Computed values

Calculations on MgSc3In (010) (space group Cmcm) (film 10.3 angstroms in thickness) with r²SCAN yield a γ_surf of 1.46 J/m^2.

Calculations on BaAu2Sn2 (100) (space group P4/nmm) (film 9.5 angstroms in thickness) with PET-OMat-S (machine-learned potential) yield a γ_surf of 0.53 J/m^2.

Calculations on the (11-20) surface of MgLa2VO6 (space group R-3) (5.5 Å film) with r²SCAN yield a γ_surf of 1.06 J/m^2.

Calculations on Ti2CuAl4 (11-20) (space group R3m) (film 7.0 angstroms in thickness) with HSE12 (remark: doubtful: it includes the strain energy of another functional's geometry) yield a γ_surf of 1.36 J/m^2.